Task: estimate the r2SCAN molecular dynamics result for the recoil ejection of Al from the surface of F-modified Al(100) (12.6 F nm⁻² added to the bare surface) (kick along the outward normal to the Al atom, which has 6 Al-F and 2 Al-Al bonds to the surface and lies 1.16 Å below the highest atom, 1.27 nm² cell at 0 K, one trajectory after a recoil of 13.11 eV).
Answer: magnetic moment within the Al's atomic spheres (at 5.74 fs) 0.00 μB, magnetic moment within the Al's atomic spheres (at 12.86 fs) 0.00 μB, magnetic moment within the Al's atomic spheres (at 20.32 fs) 0.24 μB, magnetic moment within the Al's atomic spheres (at 30.25 fs) 0.00 μB, magnetic moment within the Al's atomic spheres (at 40.91 fs) 0.00 μB and magnetic moment within the Al's atomic spheres (at 50.21 fs) 0.00 μB